formula, space group, theory, magnetic moment [μ_B/atom]
PdTeS, Pc, r²SCAN, 0.00
AlCa2O6Sb, "R3, No. 146", r²SCAN, 0.00